Computed values

Li2MgGeSeS3 (P1) | r²SCAN+SOC | volume 22 Å³ per atom
Mg5HgS2Te4 (P3m1) | r2SCAN meta-GGA | volume 30 Å³ per atom